Task: estimate the HISS result for the neutral S vacancy (site 1 of 2) in In3Ga3S2Se4 (space group #156) (36-atom simulation cell).
Answer: computed widest gap near the Fermi level 1.334 eV and computed gap between filled and empty levels 1.334 eV

Q: What does r²SCAN give for In4Au8BiSb3 (space group #42)?
A: The density of states within about 0.4 eV of the Fermi level is 0.366 states/eV per atom and the energy of mixing from InAu2Bi and InAu2Sb in the Pmma structure is -1.812 meV/atom.

Task: estimate the PBEsol+DMFT result for Pt substituting for Ni (next to 4 Mn and 8 Ni) in MnFe2Pd4Ni5 (space group #123) (10% Pt substitution).
Answer: largest lasting moment of a d shell in the paramagnet 3.593 μB and largest instantaneous moment of a d shell 3.741 μB

Task: estimate the r²SCAN result for the HfZr4C4(001) surface (space group #87) (film thickness 9.3 Å).
Answer: mean distance to the nearest neighbour 2.244 Å, distance between the film's outermost nuclei 7.033 Å and shortest distance between two atoms 2.219 Å